Calculated properties

Compound & Space group & Functional & Remark & Result \\
\hline
Al₈Mn₄Eu & I4/mmm & r2SCAN & - & E_f -0.31 eV atom⁻¹ \\
C₂H₈N₂S₂Zn₂ & Pbca & r2SCAN+rVV10 & - & n(N 2p) per atom summed over filled states 4.1; centre of gravity of the occupied N 2p states with respect to the top of the valence band -5.90 eV; n(H 1s) per atom summed over filled states 0.6; centre of gravity of the occupied H 1s states with respect to the top of the valence band -6.41 eV; n(Zn 3d) per atom summed over filled states 10; centre of gravity of the occupied Zn 3d states with respect to the top of the valence band -5.47 eV \\
YHf2Rh3 & P4/mmm & r2SCAN & metallic, and in good metals electrons carry most of the heat & κe (Wiedemann–Franz, 300 K) 24 W m⁻¹ K⁻¹; bulk/shear modulus ratio 3.84; longitudinal sound velocity vL 4.20 km s⁻¹; transverse speed of sound 1.85 km s⁻¹; average elastic wave velocity vm 2.09 km s⁻¹; θD 236 K; theoretical minimum κL 0.63 W m⁻¹ K⁻¹ \\
PdNiCaO₄ & Imma & r2SCAN+U & - & cell volume per atom 12.3 Å^3/atom \\
CoSc₃Si₃ & C2/m & r2SCAN & - & net spin moment 0.00 Bohr magnetons per atom \\
YLa₃Rb₄S₈ & R3̄m & r2SCAN+rVV10 & - & electron density-of-states effective mass 0.79 m_e; 300 K effective density of conduction-band states NC 1.8e+19 cm^-3; energy of the next conduction band above the lowest one 0.05 eV; effective hole mass 1.3 m_e; hole DOS mass mdh 2.5 m_e; effective density of states at the valence band edge at 300 K 9.9e+19 cm^-3 \\
Pm₃Nd₂PrN₆ & C2/m & r2SCAN & - & cell volume per atom 17.0 Å^3/atom \\
Ag₃FrO₂ & P3̄m1 & r2SCAN+rVV10 & - & cell volume per atom 24.0 Å^3/atom \\
OsInLi₄O₆ & C2 & HSE06 & - & theoretical min. direct gap 2.77 eV \\
NiCoF4 & Cmmm & r2SCAN+U & - & effective density of states at the valence band edge at 300 K 1.9e+21 cm^-3; ΔE to next VB (same spin) 0.00 eV; magnitude of the VBM offset between spin channels 0.53 eV \\
TmRbP₄O₁₂ & P2₁/c & r2SCAN & - & cell volume per atom 13.1 Å^3/atom \\
Pa₂BaO₆ & P3̄m1 & r2SCAN & - & energy separation ΔE to the next valence band 0.09 eV \\
Ga₂Co₃V₃ & R3m & r2SCAN & - & n(Ga 4p) per atom summed over filled states 2.8; occupied Ga 4p band centre relative to EF -3.85 eV \\
Au₆Ca₂GeSi & Pmmn & r2SCAN & - & average Bader volume per Ca atom 14.7 Å^3; average Bader volume per Au atom 25.6 Å^3; average Bader volume per Ge atom 19.5 Å^3; average Bader volume per Si atom 12.8 Å^3 \\
CuSrF₄ & Cmc2₁ & r2SCAN+U & - & average Bader volume per Sr atom 16.8 Å^3; average Bader volume per Cu atom 8.9 Å^3; average Bader volume per F atom 14.0 Å^3 \\
gold(II) sulfate & P1̄ & r2SCAN+rVV10 & - & band-gap shift per unit pressure -136 meV/GPa; theoretical bandgap volume deformation potential αV 2.97 eV; theoretical hydrostatic deformation potential of the lowest direct gap (dE/d ln V) 2.93 eV; bulk modulus −V(∂P/∂V) 21.8 GPa \\
MnHf₃B₇ & Cmcm & r2SCAN & - & average Bader volume per Hf atom 12.0 Å^3; average Bader volume per Mn atom 8.9 Å^3; average Bader volume per B atom 8.9 Å^3 \\
Al₅PdCo₂Hf₂ & P4/mbm & r2SCAN & - & E_f -0.55 eV atom⁻¹ \\
YVPt6 & P4/mmm & r2SCAN & - & ρλ product along the least favorable axis 36.6 ×10⁻¹⁶ Ω m² \\
La2Ni2Pd5In & P4/mbm & r2SCAN & - & E_f -0.66 eV atom⁻¹ \\
C₈H₅Br₃FNO & P1̄ & r2SCAN+rVV10 & - & N quadrupolar coupling magnitude 3.57 MHz; highest NQR transition frequency for N 3.01 MHz; EFG tensor eigenvalue Vzz for F 27.2 ×10²¹ V/m²; F quadrupolar asymmetry parameter ηQ 0.12 \\
Ca2Pd3Sn & R-3m & r2SCAN & - & real relative permittivity (n² − k²) at 633 nm -10; dielectric loss factor ε″ at 633 nm wavelength 13 \\
Sn₂InAu₃ & I4/mmm & r2SCAN & - & mean imaginary part of the interband dielectric function from 800 to 2500 nm 31 \\
cobalt hydroxychloride & C2/m & HSE06 & - & theoretical min. direct gap 4.33 eV \\
La3Pd2Ge7 & P2/m & r2SCAN & - & E_f -0.73 eV atom⁻¹ \\
W₂AgCaO₈ & P1̄ & r2SCAN & - & band-gap shift per unit pressure 9.7 meV/GPa; theoretical bandgap volume deformation potential αV -0.63 eV; theoretical hydrostatic deformation potential of the lowest direct gap (dE/d ln V) -0.29 eV; logarithmic volume derivative of the magnetic moment -0.06; bulk modulus −V(∂P/∂V) 65.1 GPa \\
Ba₃GeCl₂ & C2/c & r2SCAN+rVV10 & - & cell volume per atom 35.6 Å^3/atom \\
VNi4Zn & C2/m & r2SCAN & - & C44 108 GPa; C55 82.9 GPa; C66 55.9 GPa; C15 -22.8 GPa; C25 -29.1 GPa; C35 47.7 GPa \\
Bi₂CsBr₇ & P1̄ & r2SCAN+rVV10 & - & minimum Bi–Br interatomic distance 2.67 angstrom; minimum Cs–Br interatomic distance 3.74 angstrom \\
NpAuCl₆ & P1̄ & r2SCAN+rVV10 shifted to the HSE06 gap & - & refractive index extrapolated to infinite wavelength 2.11; optical permittivity ε_opt 4.44; refractive index n (λ = 589 nm) 2.37; static electronic birefringence 0.244; birefringence at 589 nm 0.477; E_onset (direct absorption, α = 1/μm) 1.98 eV \\
Nb2Ni3Ru3 & Pmmm & r2SCAN & - & C44 164 GPa; C55 154 GPa; C66 160 GPa \\
BaGaSbS4 & P21/m & r2SCAN+rVV10 & - & electron density-of-states effective mass 4.2 m_e; 300 K effective density of conduction-band states NC 2.1e+20 cm^-3; energy of the next conduction band above the lowest one 0.15 eV; effective hole mass 1.5 m_e; hole DOS mass mdh 2.3 m_e; effective density of states at the valence band edge at 300 K 9e+19 cm^-3 \\